First-principles data

SnO (space group Pnma), sheet, 3 layers | optB88-vdW | IP: 5.13 eV [experiment: SnO (P4/nmm): ionisation energy 4.65 eV (film, p-type, measured in air, photoelectron spectroscopy in air)]
Cd2ZnSeTe2 (space group Imm2), (010) surface, 4.3 Å film | PBE0@PBE | IP: 6.00 eV
In₄TeSe₂S, two-dimensional crystal | GGA-PBEsol (remark: doubtful) | IP: 5.91 eV
Pb2SSe, sheet | r²SCAN (remark: doubtful) | IP: 4.50 eV
WSSe (space group P3̄m1), two-dimensional crystal, 2 layers thick | PBE+D3(BJ) (remark: doubtful) | IP: 4.31 eV
(001) GeSiO₄ surface (space group P2₁/c), slab thickness = 7.0 Å | PBE+D3(BJ) | IP: 6.94 eV
potassium iodide (KI), slab cut parallel to the (001) plane, ~11 Å thick, outermost K replaced by Cs | HSE06@PBE | IP: 5.66 eV
WSeTe (space group P3̄m1), two-dimensional crystal, 3 layers thick | DFT-LDA (remark: doubtful) | IP: 4.39 eV
1T-HfS2 (space group P-3m1), sheet, 2 layers | r²SCAN | IP: 6.69 eV
sinoite (disilicon dinitride oxide), (010) surface plane, slab thickness = 5.5 Å | PBE0@PBE | IP: 7.70 eV
(001) scheelite lanthanum niobate surface, slab thickness = 5.7 Å | PBE0@PBE | IP: 8.33 eV
Sn₃Se₃S₂O, two-dimensional crystal | HSE03 | IP: 6.57 eV
(100) SrCu₂O₃ surface (space group Pmmn), slab thickness = 8.0 Å | r²SCAN | IP: 4.31 eV
(100) Li₃AgCl₃Br surface (space group I4mm), slab thickness = 10.3 Å | GGA-PBEsol | IP: 5.91 eV
Ga₂SeS (space group P6₃mc), two-dimensional crystal, 3 layers thick | HSE06@PBE (remark: doubtful) | IP: 6.33 eV
(110) rutile-type zinc fluoride surface, slab thickness = 6.7 Å | GGA-PBE | IP: 8.34 eV